DFT results

Formula	System	Method	Remark	Result
O(2×1)/Mo(110) with threefold-hollow adsorption at θ_O = 0.5	O atom (bonded to C, and to 2 Mo of the surface; O-C 1.29 Å, O-surface Mo 2.20 to 2.21 Å) of intact adsorbed Mo(CO)6, surface coverage 0.89 nm⁻²	PBEsol ΔSCF on r2SCAN+rVV10 geometries	its lab check passed, but had no case like this; at best metastable, as a reacted form is lower	binding energy of the O 1s photoemission line (zero at the Fermi level, calibrated using one measured line) 531.83 eV
low-cristobalite SiO2 (101) facet terminated by single silanols at 4.9/nm²	surface O atom (bonded to Si, and to Mo of the adsorbate; 0.5 Å below the adsorbate-free surface's top heavy atom) beside the adsorbed product of the step O-MoCl4* + NH3 → O-MoCl3(NH2)* + HCl (earlier: MoCl5 binds at O-H and loses Cl as HCl), surface coverage 0.61 nm⁻²	PBEsol ΔSCF on r2SCAN+rVV10 geometries	its lab check passed, but had no case like this; the product may have lower forms	O 1s binding energy (referenced to the vacuum level of the adsorbate-free surface, calibrated to one measured line) 538.34 eV; O 1s binding energy shift relative to the substrate peak 0.40 eV